Hf2Mo4CN5 in C2
functional: r2SCAN meta-GGA
density of states within about 0.4 eV of the Fermi level: 0.357 states/eV per atom

HfSnS3Te in P3m1, antimony on the sulfur site (Sb(S)) (site 2 of 3), 1 in 12
functional: rev-vdW-DF2
remark: doubtful
density of states within about 0.4 eV of the Fermi level: 0.300 states/eV per atom

MoPt5Cu4 in P4/mmm, palladium on the platinum site (Pd(Pt)) (site 2 of 3), 10% Pd
functional: r2SCAN meta-GGA
density of states within about 0.4 eV of the Fermi level: 0.818 states/eV per atom

CuCoAs in P4/nmm
functional: r2SCAN meta-GGA
density of states within about 0.4 eV of the Fermi level: 0.578 states/eV per atom
spin polarisation near the Fermi level: 21.24 %
largest spin moment on one atom: 0.620 μB

Sc3RuAg2 in P4/mmm
functional: SG4
density of states within about 0.4 eV of the Fermi level: 0.727 states/eV per atom

BaPd4B in Pnma, silver on the palladium site (Ag(Pd)) (11-fold site), 1 in 16
functional: HSE06 hybrid DFT
density of states within about 0.4 eV of the Fermi level: 0.238 states/eV per atom

Ti5Nb5Si6 in Cm, neutral silicon vacancy (V(Si)) (site 2 of 4), 48-atom cell
functional: DFT-LDA
density of states within about 0.4 eV of the Fermi level: 0.785 states/eV per atom

V5S4 in I4/m
functional: HISS
density of states within about 0.4 eV of the Fermi level: 0.356 states/eV per atom